Simulation summary

PBEsol on HSE06 geometries run on β-Ga2O3 [C2/m], Ca–In complex (Ca_Ga–In_Ga), charge +1, spin 1, on the Ga site with 6 O at a mean 2.00 Å and the Ga site with 6 O at a mean 2.00 Å, about C1 symmetry, nucleus: Ca with 6 O at 2.13 to 2.32 Å, part of the defect, 2.32 Å from the atom with the most spin (remark: the isotropic part lacks core polarization) finished: ⁴³Ca Fermi contact coupling = 2.12 MHz, anisotropic ⁴³Ca hyperfine constant b (A∥ = a + 2b) = -0.17 MHz